The recoil ejection of TiF2 from the surface of initially bare TiN(100), then modified (N replaced by 3 F: 1.4 per nm²) (kick along the outward normal to the group TiF2 as a whole with ligands that it shared with its neighbours, which has 4 Ti-N and 4 F-Ti bonds to the surface and whose Ti lies 1.79 Å below the highest atom, 0.71 nm² cell at 0 K, one trajectory after a recoil of 9.158 eV) was studied in r²SCAN molecular dynamics, where its sum of the sphere-projected local magnetic moments on the TiF₂ at 13.09 fs equals 0.00 Bohr magnetons, its sum of the sphere-projected local magnetic moments on the TiF₂ at 23.87 fs equals 0.70 Bohr magnetons, its sum of the sphere-projected local magnetic moments on the TiF₂ at 40.28 fs equals 1.00 Bohr magnetons, its sum of the sphere-projected local magnetic moments on the TiF₂ at 59.06 fs equals 1.28 Bohr magnetons, its sum of the sphere-projected local magnetic moments on the TiF₂ at 81.52 fs equals 1.43 Bohr magnetons and its sum of the sphere-projected local magnetic moments on the TiF₂ at 106.78 fs equals 1.40 Bohr magnetons.